[RPBE on rescaled r²SCAN geometries] Os (P63/mmc), nitrogen interstitial defect (N_i), N2 partial pressure of 1 bar, provided no compound precipitates (remark: the same calculation in r2SCAN missed its lab check on heats of solution): log10 of the nitrogen solubility (atoms per host atom) at 100 °C = -52.0, log10 of the nitrogen solubility (atoms per host atom) at 400 °C = -30.9, log10 of the nitrogen solubility (atoms per host atom) at 800 °C = -21.1
[r²SCAN+rVV10 on rescaled r²SCAN geometries] W2C (P-31m), nitrogen interstitial defect (N_i), N on the C site with the host atom pushed off it, p(N2) = 1 bar, assuming no compound formation (remark: not checked against measurements; the lowest interstitial has a host atom off its site, which may take a high barrier to reach; in the undisturbed crystal it would dissolve less, bind to vacancies more strongly and perhaps move faster): log10 of the nitrogen solubility (atoms per host atom) at 100 °C = -15.2, log10 of the nitrogen solubility (atoms per host atom) at 400 °C = -10.4, log10 of the nitrogen solubility (atoms per host atom) at 800 °C = -8.1